Calculated properties

At the a calculation of effective masses (r2SCAN on HSE06's structure, without spin-orbit coupling) level, Mg4ScPS4 (P42/m) shows an absolute VBM offset between spin channels of 0.00 eV and an average effective mass of the heavier carrier (r2SCAN) of 1.00 m0.
According to a calculation of effective masses (r2SCAN on HSE06's structure, without spin-orbit coupling), In2GeSiO6 (P312) has an absolute VBM offset between spin channels of 0.00 eV.
According to a calculation of effective masses (r2SCAN on HSE06's structure, without spin-orbit coupling), Mg2CdAs2 (P3m1) has an absolute VBM offset between spin channels of 0.00 eV and an average effective mass of the heavier carrier (r2SCAN) of 0.39 m0.
According to a calculation of effective masses (r2SCAN on HSE06's structure, without spin-orbit coupling), NaMg3SiAs (P4/nmm) has an absolute VBM offset between spin channels of 0.00 eV and an average effective mass of the heavier carrier (r2SCAN) of 0.50 m0.
At the a calculation of effective masses (r2SCAN on HSE06's structure, without spin-orbit coupling) level, MgZnSn2O6 (R3) shows an absolute VBM offset between spin channels of 0.00 eV.
According to a calculation of effective masses (r2SCAN on HSE06+D3's structure, without spin-orbit coupling), Cu9Ga13S24 (P-4) has an absolute VBM offset between spin channels of 0.00 eV.
According to r2SCAN+D4, Ga2PSCl (P3m1) has an absolute VBM offset between spin channels of 0.00 eV.
At the r2SCAN+D4 level, mercuric bromoiodide (P42mc) shows an absolute VBM offset between spin channels of 0.00 eV.
According to a calculation of effective masses (r2SCAN on HSE06+D3's structure, without spin-orbit coupling), YGaSe3 (Cmc21) has an absolute VBM offset between spin channels of 0.00 eV.